DFT results

aluminum- and yttrium-doped Pca2_1 HfO2 with the two dopants on 3.12% and 3.12% of the cation sites respectively and 1.56% of the O sites vacant for charge compensation, zero stress, single Hf30AlYO63 SQS, homogeneous polarization switching via Pbcm, O ions crossing the cation planes by HSE06 on r2SCAN+rVV10 geometries → theoretical energy band gap (at the transition state) 5.24 eV
antipolar o-HfO2 (Pbca) with 6.25% of cation sites occupied by Si and 6.25% by Ce, 0 GPa, Hf28Si2Ce2O64 quasirandom supercell, single configuration by HSE06 on r2SCAN+rVV10 geometries (remark: not checked against measurements) → theoretical energy band gap (counting any defect levels) 3.80 eV
tetragonal P42/nmc HfO2 with Si and Ti substituting 6.25% and 6.25% of the cations, respectively, 0 GPa, Hf28Si2Ti2O64 quasirandom supercell, single configuration by HSE06 on r2SCAN+rVV10 geometries (remark: not checked against measurements; the tetragonal cell is distorted, and is tetragonal only on average) → theoretical energy band gap (counting any defect levels) 4.64 eV
non-polar orthorhombic (Pbcn) HfO2 with Sc on 6.25% of the cation sites and compensating vacancies on 1.56% of the O sites, clamped to the polar phase's (001) plane at 0% biaxial strain, in its own lowest orientation, one quasi-random Hf30Sc2O63 cell by HSE06 on r2SCAN+rVV10 geometries (remark: not checked against measurements) → theoretical energy band gap (counting any defect levels) 5.41 eV